DFT results

[Ge(C6H4O2)2(OH)(H2O)]⁻(aq), octahedral, singlet, ligand bound by 4 phenolic O; ligand, in any protonation state: catecholate by ωB97M-V/SMD//B3LYP-D4 with no outer waters → HOMO energy -7.733 eV, energy of the lowest unoccupied molecular orbital (which may be diffuse) 0.783 eV, continuum-model energy of solvation -259.3 kJ/mol, molecular dipole moment referenced to the center of mass 5.51 D
[WO2(C6H5O3)(OH)2]⁻(aq), distorted octahedral, singlet, ligand bound by 1 carbonyl O and 1 phenolic O; ligand, in any protonation state: maltolate by ωB97M-V/SMD//B3LYP-D4 with no outer waters → HOMO energy -8.427 eV, energy of the lowest unoccupied molecular orbital (which may be diffuse) 0.481 eV, continuum-model energy of solvation -330.1 kJ/mol, molecular dipole moment referenced to the center of mass 18.91 D
[TiCl(OH)3(H2O)2]⁻(aq), distorted octahedral, S = 1/2 by ωB97M-V/SMD//B3LYP-D4 with no outer waters → HOMO energy -7.220 eV, energy of the lowest unoccupied molecular orbital (which may be diffuse) 0.662 eV, continuum-model energy of solvation -309.8 kJ/mol, molecular dipole moment referenced to the center of mass 6.07 D
aqueous [Hf(C2O4)3(H2O)2]²⁻ ion, square antiprismatic, singlet, ligand bound by 6 carboxyl O; ligand, in any protonation state: oxalate by ωB97M-V/SMD//B3LYP-D4 with no outer waters → HOMO energy -9.878 eV, energy of the lowest unoccupied molecular orbital (which may be diffuse) 0.667 eV, continuum-model energy of solvation -779.3 kJ/mol, molecular dipole moment referenced to the center of mass 18.66 D